Calculations on amorphous Al54Y24Si22 oxide with r²SCAN with HSE06's shift (remark: a learned potential made the glass) yield a theoretical Tauc bandgap E$_g$ of 6.078 eV and a n at 633 nm of 1.695. With r²SCAN with HSE06's shift, we obtain for HfAlLaO$_x$ glass (Hf:Al:La = 51:25:24) (remark: a learned potential made the glass) a theoretical Tauc bandgap E$_g$ of 5.570 eV and a n at 633 nm of 2.001. Calculations on Hf-Si-La-Y-O-N glass (cation ratio Hf:Si:La:Y = 47:24:17:12, N/(N+O) = 0.12) with r²SCAN with HSE06's shift (remark: a learned potential made the glass) yield a theoretical Tauc bandgap E$_g$ of 4.396 eV and a n at 633 nm of 2.020. With r²SCAN with HSE06's shift, we obtain for Si-Y-O-N glass (cation ratio Si:Y = 69:31, N/(N+O) = 0.2) (remark: a learned potential made the glass) a theoretical Tauc bandgap E$_g$ of 5.489 eV and a n at 633 nm of 1.768. With r²SCAN with HSE06's shift, we obtain for amorphous Si49Ga21Te30 (remark: a learned potential made the glass; this method failed a lab check: Tauc gap, between like materials) a theoretical Tauc bandgap E$_g$ of 0.931 eV. With r²SCAN with HSE06's shift, we obtain for SiPAlO$_x$ glass (Si:P:Al = 58:24:18) (remark: a learned potential made the glass) a theoretical Tauc bandgap E$_g$ of 7.460 eV and a n at 633 nm of 1.486. Calculations on Si-Zr-O-N glass (cation ratio Si:Zr = 94:6, N/(N+O) = 0.28) with r²SCAN with HSE06's shift (remark: a learned potential made the glass) yield a theoretical Tauc bandgap E$_g$ of 4.818 eV and a n at 633 nm of 1.669. With r²SCAN with HSE06's shift, we obtain for amorphous Si44Ge16Se26Te14 (remark: a learned potential made the glass; this method failed a lab check: Tauc gap, between like materials) a theoretical Tauc bandgap E$_g$ of 0.951 eV. Calculations on SiAlBO$_x$ glass (Si:Al:B = 71:23:6) with r²SCAN with HSE06's shift (remark: a learned potential made the glass) yield a theoretical Tauc bandgap E$_g$ of 6.993 eV and a n at 633 nm of 1.498. With r²SCAN with HSE06's shift, we obtain for Sn–Sb–Te–S glass (11 at.% Sn, 19 at.% Sb, 64 at.% Te and 6 at.% S) (remark: a learned potential made the glass; this method failed a lab check: Tauc gap, between like materials) a theoretical Tauc bandgap E$_g$ of 0.241 eV. Calculations on Sb–Te–Se glass (34 at.% Sb, 34 at.% Te and 32 at.% Se) with r²SCAN with HSE06's shift (remark: a learned potential made the glass; this method failed a lab check: Tauc gap, between like materials) yield a theoretical Tauc bandgap E$_g$ of 0.816 eV. Calculations on As–Se–S glass (7 at.% As, 73 at.% Se and 20 at.% S) with r²SCAN with HSE06's shift (remark: a learned potential made the glass; this method failed a lab check: Tauc gap, between like materials) yield a theoretical Tauc bandgap E$_g$ of 1.567 eV. Calculations on AlLaZrO$_x$ glass (Al:La:Zr = 35:35:30) with r²SCAN with HSE06's shift (remark: a learned potential made the glass) yield a theoretical Tauc bandgap E$_g$ of 5.505 eV and a n at 633 nm of 1.965. With r²SCAN with HSE06's shift, we obtain for BiPbTaO$_x$ glass (Bi:Pb:Ta = 53:33:14) (remark: a learned potential made the glass) a theoretical Tauc bandgap E$_g$ of 3.161 eV and a n at 633 nm of 2.280. With r²SCAN with HSE06's shift, we obtain for Si-Al-O-N glass (cation ratio Si:Al = 88:12, N/(N+O) = 0.74) (remark: a learned potential made the glass) a theoretical Tauc bandgap E$_g$ of 4.939 eV and a n at 633 nm of 1.908. Calculations on AlSiKO$_x$ glass (Al:Si:K = 57:23:20) with r²SCAN with HSE06's shift (remark: a learned potential made the glass) yield a theoretical Tauc bandgap E$_g$ of 5.586 eV and a n at 633 nm of 1.523.